First-principles data

| Crystal | Space group | Case | Theory | Remark | me* [m_0] |
|---|---|---|---|---|---|
| Mg3CdSn2O8 | Pm | - | r2SCAN+D3(BJ)-ATM | - | 0.30 |
| ZrS2Br2 | P-1 | atomically thin sheet, 1 ML | HSE06+D3(BJ) | - | 2.86 |
| Cs2PtIClBr2 | Pm | - | GGA-PBEsol | doubtful | 0.76 |
| Na5HCl4 | I4/mmm | - | TASK | doubtful | 0.48 |
| Be8S7O | Imm2 | - | r²SCAN | - | 0.62 |
| In3GaTeSe3 | Pm | sheet, 2 layers | rev-vdW-DF2 | - | 0.13 |
| Na2Li2HfO4 | C2/m | - | BEEF-vdW | - | 0.58 |
| ThSe2Cl2 | C2/m | sheet, 1 layer | HSE12 | - | 1.35 |
| CdZnSi2As4 | I-4 | - | GGA-PBEsol | - | 0.07 |
| LiAgCuTaTe4 | P222 | - | MS1 | - | 0.96 |
| RbKTlFeO4 | I-4 | - | r²SCAN | not the ground state | 0.32 |
| BaBi2F12 | P-1 | - | PBEsol+D3(BJ) | - | 0.90 |
| BaSeP2O8 | C2/m | - | SG4 | doubtful | 0.99 |
| LiBaBiI6 | P312 | - | GGA-PBEsol | - | 0.59 |
| Mg2CdHgTe3Se | P1 | - | r²SCAN | - | 0.15 |
| Ti4Pt4AlInSb2 | I-4 | - | GGA-PBEsol | doubtful | 0.65 |
| Rb2SrZn2S4 | C2/m | - | HLE16 | - | 0.46 |
| CaLa2ZrO6 | R-3 | - | r2SCAN+D3(BJ)-ATM | doubtful | 2.72 |
| Zn4Te3Se | I4mm | - | r2SCAN+rVV10 | - | 0.27 |
| Cd3Zn3TeS3Se2 | Cm | - | r²SCAN | - | 0.13 |
| Rb2TeBr4I2 | I4/m | - | LAK | - | 0.50 |
| Mg2GaIn3O8 | R3m | - | BEEF-vdW | - | 0.23 |
| BeOsSi | I4mm | - | PBEsol+SOC | - | 0.53 |
| alpha-Bi2O3 | - | - | r²SCAN | - | 1.00 |
| MgPbBr4 | P2/m | - | rVV10 | - | 0.53 |
| Pb4Cd2S3Se3 | C2/m | - | HSE | doubtful | 0.19 |
| AlSiO3 | P-31m | - | vdW-DF3-opt2 | doubtful | 1.15 |
| SrCO3 | Ama2 | - | r2SCAN+D4 | - | 1.31 |
| BaSr2CaSb2O | I4mm | - | r²SCAN | - | 0.25 |
| KRbTiBrCl5 | Imm2 | - | GGA-PBEsol | doubtful | 2.07 |
| MgCdSn2O6 | R3 | - | vdW-DF3-opt2 | - | 0.22 |
| CaPb2SnTe3S | Pm | - | GGA-PBEsol | - | 0.17 |